Calculated properties

At the HSE06 on r²SCAN geometries level, an O atom (bonded to 2 In and 1 Zn; 3.27 Å from the defect) at interstitial H (charge -1; as H on metal; nearest metals In at 1.7 Å, In at 3.0 Å, Ga at 3.2 Å, In at 3.3 Å and Zn at 3.6 Å) in reduced-density amorphous InGaZnO4 (ρ = 4.75 g cm⁻³) (remark: such values missed their lab check; a learned potential made the glass; usually not the lowest form at this charge) shows a ¹⁷O NMR quadrupolar coupling parameter C_Q of 6.04 MHz.